First-principles data

When tetragonal Ni7FeMn6 [#123] (-1.5% biaxial strain in the (001) plane) is calculated with MEAM (force field) (remark: doubtful: it relaxed to a cell whose proportions differ from the given one's by over 8%), the strain energy is 1.537 meV atom⁻¹ and the average in-plane stress (tensile positive) is -1.274 GPa.
When hexagonal Co3Ti3GeSi2 [#174] (-2.4% uniaxial strain along [1-100]) is calculated with PET-OMat-S (machine-learned potential), the strain energy is 5.171 meV atom⁻¹ and the uniaxial stress (+ tensile, − compressive) is -5.237 GPa.
When monoclinic Ti2ScYO7 [#5] (-1% uniaxial strain along [100]) is calculated with PBEsol, the strain energy is 0.619 meV atom⁻¹ and the uniaxial stress (+ tensile, − compressive) is -1.380 GPa.
When C15 Co2Ti [#227] (+3% uniaxial strain along [001], other dimensions held) is calculated with EAM (force field), the strain energy is 7.994 meV atom⁻¹ and the uniaxial stress (+ tensile, − compressive) is 6.201 GPa.
When Al4P2AsSb [P-42m] (-3.6% uniaxial strain along [110]) is calculated with PBE, the strain energy is 10.76 meV atom⁻¹ and the uniaxial stress (+ tensile, − compressive) is -4.068 GPa.
We ran PET-OMat-S (machine-learned potential) on tetragonal TaHfC2 [#115] (-1% biaxial strain in the (100) plane) and found that its strain energy is 2.509 meV atom⁻¹ and its average in-plane stress (tensile positive) is -2.673 GPa.
When Pb3SSe2 [Immm] (+2.4% biaxial strain in the (001) plane, other dimensions held) is calculated with SevenNet-0 (machine-learned potential), the strain energy is 9.898 meV atom⁻¹ and the average in-plane stress (tensile positive) is 2.153 GPa.
When tetragonal ordered MnGa0.5Al0.5Ge [#99] (-2.4% biaxial strain in the (110) plane, other dimensions held) is calculated with LDA (remark: doubtful: it includes the strain energy of another functional's geometry), the strain energy is -3.040 meV atom⁻¹.
When trigonal Pb2GeS3 [#164] (-2.4% biaxial strain in the (0001) plane) is calculated with SevenNet-l3i5 (machine-learned potential), the strain energy is 7.090 meV atom⁻¹ and the average in-plane stress (tensile positive) is -1.917 GPa.
When hexagonal Co6ZrGe6 [#191] (+6.75% shear strain between [0001] and [1-100]) is calculated with PET-OMAD-S (machine-learned potential), the strain energy is 14.24 meV atom⁻¹ and the tangential stress is 5.273 GPa.
When monoclinic NiCo2RuSi8 [#12] (-1% biaxial strain in the (010) plane) is calculated with GFN1-xTB (tight binding), the strain energy is 1.393 meV atom⁻¹ and the average in-plane stress (tensile positive) is -1.687 GPa.
We ran PBE on rhombohedral ordered GeS0.5Te0.5 [#160] (+1.5% biaxial strain in the (10-10) plane, other dimensions held) and found that its strain energy is 2.784 meV atom⁻¹ and its average in-plane stress (tensile positive) is 1.136 GPa.